crystal; case; method; remark; result
SiO2 on Si0.5Ge0.5(001) strained to Si; "O atom (bonded to 2 Si at 1.62 Å with an angle of 128°; 2.5 Å from the defect's centre; 3.6 Å into the amorphous SiO2 from the interface) at interstitial H (charge 0; spin moment 1 μB; 1.8 Å into the amorphous SiO2 from the interface) in a stack"; PBEsol ΔSCF on HSE06 geometries; "atoms' shifts narrowly missed their lab check; one small model of the interface; the alloy is an ordered stand-in"; "O 1s initial-state shift with respect to the average binding energy in the interior of the amorphous SiO2 without the defect -0.10 eV; final-state contribution to the O 1s core-level shift relative to the mean line inside defect-free amorphous SiO2 -0.33 eV"
hydroxylated α-cristobalite SiO2(101) (single silanols, 4.9 OH/nm²); "O atom (in C2H6ClO3Si; bonded to O and C; accepting an H bond from O) of the adsorbed product of the step O-SiMe2Cl* + O3 → O-SiMeCl(OOOMe)* (earlier: SiMe2Cl2 binds at O-H and loses Cl as HCl), surface coverage 0.61 nm⁻²"; r²SCAN ΔSCF on r²SCAN+rVV10 geometries; "its lab check passed, but had no case like this; the product may have lower forms"; O 1s initial-state shift vs. the substrate line 2.34 eV